WZr electrode on amorphous HfO₂ by r2SCAN (remark: a learned potential made the glass; this method failed a lab check: effective work function on HfO₂) → effective work function 3.52 eV
cubic SrS(100) grown on tetragonal Ag₂BaGeS₄(001) by r2SCAN+rVV10 → work of separation 0.412 J/m², shortest distance across 2.65 Å, interface dipole -0.775 eV
cubic CoCr₂O₄(110)/cubic InP(110) interface by r2SCAN+rVV10 with HSE06 band edges → valence offset (film less substrate) -0.916 eV, conduction offset (film less substrate) 1.56 eV
Pnnm OsSb2(010) on Fd-3m Si(111) by r2SCAN+rVV10 → work of separation 2.11 J/m², shortest distance across 2.54 Å, interface dipole -0.197 eV
P6/mmm TaB2(10-12) on Pc Ag2ZnSiS4(010) by r2SCAN+rVV10 (remark: this method failed a lab check: work of separation) → work of separation 1.87 J/m²
Sb₃Al electrode on amorphous ZrO₂ by r2SCAN with HSE06 band edges (remark: a learned potential made the glass; doubtful) → hole barrier 3.88 eV
Fm-3m Pt(111) on I41/a CaWO4(112), fit 2 by r2SCAN+rVV10 with HSE06 band edges (remark: this method failed a lab check: a barrier's change between two metals on one substrate) → electron barrier 2.16 eV, hole barrier 3.42 eV
interface between Ni(111) and LaScO₃(001) (orthorhombic perovskite type) by r2SCAN+rVV10 → spacing 1.74 Å
tetragonal TlAlF₄(001) grown on cubic LaAlO₃(100) by r2SCAN+rVV10 → work of separation 1.31 J/m², shortest distance across 2.33 Å, interface dipole 0.866 eV
orthorhombic SiSe₂(110) grown on orthorhombic BaTiO₃(100) by r2SCAN+rVV10 → work of separation 0.293 J/m², shortest distance across 2.89 Å, interface dipole -0.375 eV
SnO on PtSe2 by r2SCAN+rVV10 with HSE06 band edges → electron barrier from the lower sheet into the upper 1.77 eV
L21 Co₂MnAl(100) contact to cubic KZnF₃(100) by r2SCAN+rVV10 with HSE06 band edges (remark: this method failed a lab check: a barrier's change between two metals on one substrate) → electron barrier 2.91 eV, hole barrier 3.47 eV